First-principles data

Within r2SCAN+rVV10, WC-type VN (space group P-6m2) is found to have a W$_{ad}$ on sapphire(0001) (r²SCAN+rVV10) of 1.84 J m-2.